formula; space group; theory; remark; energy of mixing from AgAlS2 and AgAlO2 in the I-42d structure [meV/atom]
Ag2Al2S3O; C2; DFT-PBEsol; doubtful: the cell and its end members may not have kept one structure; 26.47